Calculated properties

1. huanzalaite (magnesium tungstate), substitutional Co on the Mg site (Co$_\text{Mg}$), 1 out of 8: vdW-DF2 cell spin magnetic moment 3 μB, largest local magnetic moment (spin contribution) 2.552 μB
2. HfMn4Al (space group F-43m), Zn substituting for Mn, 1 in 16: DFT-r2SCAN (remark: doubtful: two programs disagree under PBEsol) cell spin magnetic moment 47.29 μB
3. Gd$_3$InO$_6$ (space group R$\bar{3}$), substitutional Pb on the In site (Pb$_\text{In}$) (site 2 of 2), 1 out of 4: DFT-r2SCAN cell spin magnetic moment 85 μB, largest local magnetic moment (spin contribution) 6.913 μB
4. MgCdZn$_2$O$_4$ (space group Pmm2), neutral Zn vacancy defect (v$_\text{Zn}$), 32-site supercell: DFT-r2SCAN cell spin magnetic moment 2 μB, largest local magnetic moment (spin contribution) 0.285 μB
5. stannite Cu2CdSnS4 (space group I-42m), Mo substituting for Sn, 1 in 5: DFT (LDA) (remark: doubtful: the moment doesn't fit the electron count, so bands are partly filled on this k-mesh) cell spin magnetic moment 1.801 μB, largest local magnetic moment (spin contribution) 1.248 μB
6. rubidium hexachlorotellurate (space group I4/m), substitutional In on the Te site (In$_\text{Te}$), 1 out of 4: DD-RSH-CAM cell spin magnetic moment 1 μB, largest local magnetic moment (spin contribution) 0.113 μB
7. barium indate (space group P4/mmm), substitutional Ge on the In site (Ge$_\text{In}$), 25% Ge doping: BEEF-vdW (remark: doubtful) cell spin magnetic moment 0.125 μB, largest local magnetic moment (spin contribution) 0.028 μB
8. ScAuO$_3$ (space group Cmmm), substitutional Co on the Au site (Co$_\text{Au}$) (site 2 of 2), 1 out of 6: DFT-r2SCAN cell spin magnetic moment 2 μB, largest local magnetic moment (spin contribution) 1.719 μB
9. BeCdHgS3 (space group P3m1), neutral S-on-Hg antisite, 24-atom cell: DFT-r2SCAN cell spin magnetic moment 1.998 μB, largest local magnetic moment (spin contribution) 0.634 μB
10. chalcopyrite copper gallium sulfide, substitutional Au on the Ga site (Au$_\text{Ga}$), 12.5% Au doping: DFT-r2SCAN (remark: doubtful: the moment doesn't fit the electron count, so bands are partly filled on this k-mesh) cell spin magnetic moment 0.593 μB, largest local magnetic moment (spin contribution) 0.046 μB
11. beta-tellurium trioxide, substitutional Mn on the Te site (Mn$_\text{Te}$), 6.25% Mn doping: DFT-PBEsol cell spin magnetic moment 1 μB, largest local magnetic moment (spin contribution) 1.102 μB
12. LaSc$_3$O$_6$ (space group R3), neutral Sc vacancy defect (v$_\text{Sc}$) (site 1 of 3), 40-site supercell: r2SCAN+D3(BJ) cell spin magnetic moment 3 μB, largest local magnetic moment (spin contribution) 0.606 μB
13. Rb$_3$IrO$_4$ (space group I4/mmm), substitutional Pt on the Ir site (Pt$_\text{Ir}$), 1 out of 4: DFT-r2SCAN (remark: doubtful: the cells may be in different spin or electronic states, so their differences needn't come from the stated change) cell spin magnetic moment 3 μB
14. sinoite (disilicon dinitride oxide), substitutional Cd on the Si site (Cd$_\text{Si}$), 1 out of 16: mBEEF cell spin magnetic moment 2 μB, largest local magnetic moment (spin contribution) 0.531 μB
15. Lu$_2$MnSe$_4$ spinel, substitutional S on the Se site (S$_\text{Se}$), 12.5% S doping: DFT-r2SCAN cell spin magnetic moment 10 μB, largest local magnetic moment (spin contribution) 4.464 μB
16. C-type scandia, substitutional Gd on the Sc site (Gd$_\text{Sc}$) (site 1 of 2), 1 out of 16: DFT-PBEsol cell spin magnetic moment 7 μB, largest local magnetic moment (spin contribution) 6.823 μB